DFT (PBEsol) predicts that a (110) film of CrMnAl2 (about 10 Å thick, with In for the outermost Al) has an electronic density of states near the Fermi level (within about 0.2 eV) of 0.604 states/eV per atom, a spin polarization around the Fermi energy of 5.64 % and a largest on-site spin moment of 0.430 Bohr magnetons.

r2SCAN meta-GGA gives the (110) facet of MgPdAu₆ (space group Fmmm, No. 69) (film thickness 7.0 Å) an electronic density of states near the Fermi level (within about 0.2 eV) of 0.363 states/eV per atom.

HISS gives the (001) facet of Mg₅Rh₄Ga₂ (space group P-1, No. 2) (film thickness 14.9 Å) an electronic density of states near the Fermi level (within about 0.2 eV) of 0.280 states/eV per atom.

HSE06 hybrid DFT gives Au6In2Sn (space group C2/m) an electronic density of states near the Fermi level (within about 0.2 eV) of 0.262 states/eV per atom.